Computed values

Calculations on the exchange reaction PtF6(g) + Ga(CH3)3(g) → Pt(CH3)F5(g) + Ga(CH3)2F(g) with ωB97M-V//ωB97X-D3(BJ) (remark: not checked against measurements; a species has a lower, rearranged form; strong spin-orbit coupling is left out; a species is a high-lying triplet, not what would really form) yield a reaction enthalpy at 298 K of -244.2 kJ/mol, a Gibbs energy of reaction at 100 °C and 1 bar of -261.0 kJ/mol, a Gibbs energy of reaction at 200 °C and 1 bar of -265.4 kJ/mol, a Gibbs energy of reaction at 300 °C and 1 bar of -269.7 kJ/mol and a Gibbs energy of reaction at 400 °C and 1 bar of -274.0 kJ/mol.
Calculations on a B–F defect pair (BBe–FO) in α-BeO (charge -1, C1 symmetry, atom: the defect's B, with 2 O and 2 Be as neighbours) with RPBE at r2SCAN's lattice yield a single-atom (Einstein) wavenumber (stiffest axis, with all other atoms held) of 862 cm-1.
With rev-vdW-DF2, we obtain for NF3 on the (0001) surface of θ-TaN with a full NH layer in the positions of the next N (coverage 1.12 per nm², intact) (remark: not checked against measurements; an idealized termination; at best metastable, as a reacted form is lower in r2SCAN+rVV10) an adsorption energy (negative if bound) of -0.14 eV.
Calculations on Mn incorporated on the Ti sublattice (MnTi) in anatase TiO2 (charge 0, spin 3/2, about D2d symmetry, nucleus: O with 1 Mn at 1.90 Å and 2 Ti at 1.93 to 1.99 Å, 1.9 Å from the atom with the most spin, mean of 4 alike) with r2SCAN on HSE06 geometries yield a quadrupole coupling eQVzz/h of ¹⁷O of -3.61 MHz and a net spin on the atom (in its Voronoi cell) of 0.024 electrons.
With r2SCAN with half a core hole, we obtain for an O atom (neighbours Ga at 1.91 Å (which has 3 O), Ga at 1.98 Å (5 O), Zn at 2.03 Å (4 O), In at 2.29 Å (6 O); 2.97 Å from the defect) at an O vacancy (charge 0; the missing O was bonded to 1 In, 1 Ga and 1 Zn; nearest metals Ga at 1.6 Å, In at 1.6 Å, Zn at 2.0 Å, In at 3.3 Å and Zn at 3.4 Å) in amorphous In-Ga-Zn oxide (In:Ga:Zn = 2:1:2) (1 eV broadening, energy scale calibrated to ZnO's measured peak) (remark: not checked against measurements; a learned potential made the glass) a peak cross-section of the O K-edge absorption (1st of 2 peaks) of 0.89 Mb and a peak cross-section of the O K-edge absorption (2nd of 2 peaks) of 1.06 Mb.
With LC-ωPBE-D3(BJ)/SMD//B3LYP-D4, we obtain for the aqueous cleavage of the Ge-H bond of Ge(GeH3)(SiH3)2-H (a cluster model of SiGe) by F⁻ (3 further explicit waters, etchant at 1 mol/L, direct path with no adduct) (remark: this method missed its lab check; ωB97M-V's barriers for Ge and SiGe are far above those from measured etch rates) a Gibbs energy barrier at 25 °C (largest rise from the reactants or any minimum reached first) of 189.3 kJ/mol and a log10 of the Eyring rate per bond in s⁻¹ (25 °C, 1 mol/L of etchant) of -20.4.
Calculations on substitutional In on the Cu site in amorphous Cu50Ta50 (mean over sites) with PBEsol on r2SCAN geometries (remark: not checked against measurements; a learned potential made the glass; only 1 site gave a value; sites were chosen for an easy hop of the host's atom) yield a binding energy to a neighbouring Cu vacancy (positive if they attract) of -0.10 eV and a barrier to hop into a neighbouring Cu vacancy of 0.79 eV.
With DFT-r2SCAN, we obtain for an O atom (bonded to 2 Ga and 2 Zn; 2.78 Å from the defect) at an O vacancy (charge 0; the missing O was bonded to 1 In and 2 Ga; nearest metals Ga at 1.8 Å, In at 1.8 Å, Ga at 2.8 Å, Ga at 3.3 Å and Zn at 3.3 Å) in a-InGaZnO (In:Ga:Zn = 1:3:2) (remark: not checked against measurements; a learned potential made the glass; with the core hole its sign may differ) an initial-state O 1s binding-energy shift (relative to its element's mean in the defect-free film) of 0.16 eV and an initial-state O 1s binding-energy shift (relative to the same atom without the defect) of -0.41 eV.
With LAK on r2SCAN geometries, we obtain for GaAlAs2 (P-4m2) with Te on 3.12% of the As sites (6.8×10²⁰ cm⁻³) (ordered alloy, periodic array of neutral dopants, at the undoped r2SCAN lattice, no spin-orbit coupling) (remark: the same calculation in HSE06 missed its lab check) a calculated change in the band gap (undoped host with as many electrons in jellium) of -0.003 eV.
With r2SCAN+rVV10//rev-vdW-DF2, we obtain for the decomposition of Si2Cl6* to SiCl2SiCl3* + Cl* over silicon-terminated NbSi2(10-12) with preadsorbed fluorine (13.7 atoms/nm²) (1.53 nm² cell) (remark: the same calculation in rev-vdW-DF2 missed its lab check on clean surfaces' barriers; the surface itself rearranges; may include a further rebuilding of the surface; it binds differently on the clean surface) an energy of the transition state less that on the clean surface, both relative to the gas of 1.80 eV.
With harmonic transition-state theory on rev-vdW-DF2, we obtain for the reaction SiBr2I* → SiBrI* + Br* on Si/Ti-terminated C54-TiSi2(131) (axes a < b < c) (remark: this method missed its lab check on barriers; a bond is so stretched that an adsorbate may be little more than its pieces) a log10 of the backward rate constant in s⁻¹ (300 °C, per site at unit coverages) of 1.1.
With r2SCAN+rVV10 on rev-vdW-DF2 geometries, we obtain for an ordered monolayer of the alcohol C10H5F17O (R-OH → RO* + ½ H2, R = 1H,1H,2H,2H-perfluorodecyl) on bare Ir(111) (remark: this kind of calculation missed its lab check) a packing density with the lowest energy per molecule (out of 2.24, 2.62 and 3.14) of 3.14 molecules/nm².
With r2SCAN ΔSCF, we obtain for a vacancy–H defect pair (v_As–H_i) in zinc blende AlAs (charge 0, atom: Al with 1 H at 1.84 Å and 3 As at 2.43 to 2.53 Å, 1.8 Å from the defect) (remark: such values missed their lab check, which had only other elements; one k-point can split like atoms by about 0.3 eV) a core-level Al 2p binding-energy shift (relative to the perfect crystal) of 0.53 eV, an initial-state part of the Al 2p shift (relative to the perfect crystal) of 0.57 eV and a final-state (screening) part of the Al 2p shift (relative to the perfect crystal) of -0.04 eV.
Calculations on a Zn atom (in C2H5Zn; bonded to C, and to 2 O of the surface) of reacted ZnEt2 (split into C2H5Zn (on O) and C2H5 (on Zn)) on ZnO(0001) (wurtzite, hydroxylated, 5.6 bridging OH/nm²) (coverage 0.92 per nm²) with HSE06 ΔSCF on r2SCAN+rVV10 geometries (remark: not checked against measurements; the slab has an unscreened polarization field; other products may be lower) yield a core-level Zn 2p3/2 binding-energy shift (relative to Zn bonded to 2 C in gaseous ZnEt2) of -3.60 eV.
Calculations on CF2 on GaN(10-10) with each top-layer Ga capped by one F and each top-layer N by one H (coverage 1.01 per nm², intact) with HSE06-D3//r2SCAN+rVV10 (remark: not checked against measurements; at best metastable, as a reacted form is lower in r2SCAN+rVV10; a bond of the surface opens) yield an adsorption energy (negative if bound) of -1.02 eV.
With TASK on r2SCAN geometries, we obtain for F-43m CdTe containing 9.0×10²⁰ cm⁻³ of N_Te defects (6.25% of Te sites) (periodic array of neutral dopants, at the undoped r2SCAN+rVV10 lattice, no spin-orbit coupling) (remark: not checked against measurements) a number of free holes per dopant of 1.
Calculations on a Ti monomer at a close-packed step on V(110) with transition-state theory on r2SCAN+rVV10 with PBEsol's prefactor (remark: this method missed its lab check on barriers) yield a rate per path of descending the step by a hop (25 °C) of 2.3e-15 s⁻¹, a rate per path of descending the step by a hop (100 °C) of 6.5e-10 s⁻¹, a rate per path of descending the step by a hop (250 °C) of 0.0011 s⁻¹ and a rate per path of descending the step by a hop (400 °C) of 3.1 s⁻¹.
Calculations on the defect pair formed by two off-centre Cl-on-Ru substitutionals in Ru in P6_3/mmc, hexagonal (96-site supercell, 3.22 Å apart, on lattice sites 3.79 Å apart, sharing no host neighbours, each Cl beside 3 Ru) with RPBE on rescaled r2SCAN geometries (remark: the same calculation in r2SCAN missed its lab check on indium's pairs in Cu and Ag; may include binding to the vacancy beside Cl) yield a binding energy (positive if they attract) of 0.140 eV.
With DFT-PBEsol, we obtain for one Zr adatom at the triangular-microfaceted B step of the Pd(111) surface (remark: the same calculation in r2SCAN+rVV10 missed its lab check on metal adatoms; the adatom is metastable, as it's lower once it enters or rearranges the surface; the program warned about an electronic state) an adsorption energy at the step's foot, from the free atom (negative if bound) of -9.280 eV.
With DFT-PBEsol, we obtain for anatase TiO2 with 1 S for O in 16 formula units (stress-free, space group P1, the ideal anatase cell's axes a ≤ b) (remark: not checked against measurements; functionals give different space groups; the cell is polar, so this may be a frozen ferroelectric's response; includes local shifts around the defects) an ionic polarization from formal charges of 8.1 μC/cm².
Calculations on a freestanding 0.5 nm (0001) film of Cu2Al3 in P-3m1, trigonal (5 atomic layers, both faces Al-terminated and cut 0.95 Å above the next Cu layer) with PBEsol on rescaled r2SCAN geometries (remark: not checked against measurements) yield an excess energy over the bulk crystal (0 K) of 0.472 eV/atom and an excess energy per nominal surface area (0 K) of 1.30 J/m².
With HSE06 on r2SCAN geometries, we obtain for an O atom (bonded to 1 In, 1 Ga and 1 Zn; 3.98 Å from the defect) at interstitial H (charge +1; as a hydroxyl; nearest metals Zn at 2.4 Å, Zn at 2.4 Å, Zn at 2.7 Å, In at 2.8 Å and Ga at 2.9 Å) in low-density non-crystalline InGaZnO4 (mass density 5.24 g/cm³) (remark: such values missed their lab check; a learned potential made the glass; includes a lasting rearrangement of the glass) a quadrupole coupling C_Q of ¹⁷O of 5.61 MHz.
Calculations on an O atom (bonded to 1 Si at 1.70 Å and 2 Al at 1.78 to 1.86 Å; 4.0 Å from the defect's centre; 0.6 Å into the amorphous Al2O3 from the interface) at an O vacancy with added 2 H (charge +4; 2.4 Å into the amorphous Al2O3 from the interface) in a stack of non-crystalline Al2O3 layer over a non-crystalline SiO2 underlayer with r2SCAN ΔSCF on HSE06 geometries (remark: atoms' shifts narrowly missed their lab check; one small model of the interface; includes a wider rearrangement of the stack; an unsure alignment; atoms move off their sites; the passivant doesn't stay bonded at the defect) yield a core-level O 1s binding-energy shift (relative to the mean line inside the amorphous Al2O3 without the defect) of 2.32 eV.
Calculations on the reaction Si-N + HBr → Si-Br + H-N of one molecule with one Si-N bond in amorphous Hf2Si2O5N2 (at one 1.75 Å bond picked for a low transition state and as typical, with the attacked Si bonded to 2 O and 2 N, and the leaving N to 3 Si at angles of 110° and 120° to the bond) with transition-state theory on r2SCAN+rVV10 (remark: not checked against measurements; a learned potential made the glass; other bonds change too; the search is unsure in glasses with a metal; the attacked bond doesn't fully break; a higher saddle may lie on the way; no tunnelling or back reaction) yield a log10 of the rate per bond in s⁻¹ (in equilibrium with the gas at 1 bar, 400 °C) of -8.7 and a log10 of the rate per bond in s⁻¹ (in equilibrium with the gas at 1 bar, 900 °C) of -2.9.